## silver uranium bromide AgUBr₆ (P3̄1m)
r²SCAN+rVV10 results
bulk modulus B: 12 GPa

## Cs4CuAuAs2 (C2/m)
r²SCAN+rVV10 shifted to the HSE06 gap results
calculated absorption onset relative to the band gap: 0.21 eV
threshold energy for direct absorption of 10 per micrometer: 2.26 eV
direct absorption coefficient at 589 nm: 8.8 per μm
ideal PCE at 0.5 μm absorber thickness (direct transitions only): 24.3 %

## molybdenum rhenium telluride MoRe₂Te₄ (P1)
r²SCAN+rVV10 results
minimum Mo–Mo interatomic distance: 2.64 angstrom
minimum Re–Re interatomic distance: 2.65 angstrom
Re–Te nearest-neighbor distance: 2.69 angstrom

## K₃Na₃N₂O₈ (Pbcn)
r2SCAN meta-GGA results
splitting of the top two valence bands: 0.00 eV

## Cs₅H₃Br₂ (C2/m)
r²SCAN+rVV10 results
⟨q_Bader⟩(Cs): 0.79 e
⟨q_Bader⟩(H): -0.76 e
⟨q_Bader⟩(Br): -0.84 e

## Ni₅Pt₇ intermetallic (Cmmm)
r2SCAN meta-GGA results
DOS at E_F: 0.98 per eV per atom

## lead magnesium indium iodide PbMgIn₂I₆ (R3)
r²SCAN+rVV10 results
E_form: -0.72 eV atom⁻¹

## LaMg3Ga2 (Immm)
r2SCAN meta-GGA results
interband part of Im ε(ω) at a photon energy of 3 eV: 13
interband part of Im ε(ω) at a photon energy of 5 eV: 4.9

## lanthanum silver nitride La₄Ag₂N (I4/mmm)
r2SCAN meta-GGA results
interband part of Im ε(ω) at a photon energy of 0.5 eV: 45
interband part of Im ε(ω) at a photon energy of 0.75 eV: 28
interband part of Im ε(ω) at a photon energy of 1 eV: 25
interband part of Im ε(ω) at a photon energy of 1.25 eV: 17
interband part of Im ε(ω) at a photon energy of 1.5 eV: 16
interband part of Im ε(ω) at a photon energy of 2 eV: 13

## CuAu₂Zn₈ intermetallic (C2/m)
r2SCAN meta-GGA results
interband part of Im ε(ω) at a photon energy of 3 eV: 13
interband part of Im ε(ω) at a photon energy of 5 eV: 3.7

## Hf₂CuGa₃ intermetallic (R3̄m)
r2SCAN meta-GGA results
abs(C_Q) for Cu: 11.0 MHz
highest nuclear quadrupole resonance frequency of copper: 5.49 MHz
electric field gradient (EFG) V_zz at gallium nuclei: 5.57 ×10²¹ V/m²
asymmetry parameter of the electric field gradient at Ga: 0.91
abs(C_Q) for Ga: 23.0 MHz
highest nuclear quadrupole resonance frequency of gallium: 13.0 MHz

## Rh₂InAl intermetallic (P4/mmm)
r2SCAN meta-GGA results
average Bader volume of Rh: 19.6 Å3
average Bader volume of In: 14.9 Å3
average Bader volume of Al: 5.3 Å3

## MnBrCl₂ (C2/m)
r²SCAN+U+rVV10 results
electron effective mass m* (in-plane): 3.4 mₑ
DOS effective mass m_d* of the conduction band: 3.5 mₑ
effective conduction band density of states (300 K): 1.7e+20 per cm³
E(next same-spin CB) − E(lowest CB): 2.63 eV
effective mass of a hole (m*_h): 6.6 mₑ
effective mass of holes within the layers: 5.4 mₑ

## Sc₈Ru₂Ga intermetallic (Imm2)
r2SCAN meta-GGA results
bulk modulus B: 84 GPa

## strontium cobalt silicide SrCo₄Si₆ (I4̄2m)
r2SCAN meta-GGA results
small-sphere absorption in water over the 400–700 nm range: 8.3 μm²/μm³
small-sphere absorption in water over the 700–1350 nm range: 2.8 μm²/μm³

## Fe₂O(BO₃) warwickite (P2₁/c)
r²SCAN+U shifted to the HSE06 gap results
calculated absorption onset relative to the band gap: 0.01 eV
threshold energy for direct absorption of 10 per micrometer: 1.52 eV
direct absorption coefficient at 589 nm: 0.00 per μm
ideal PCE at 0.5 μm absorber thickness (direct transitions only): 25.4 %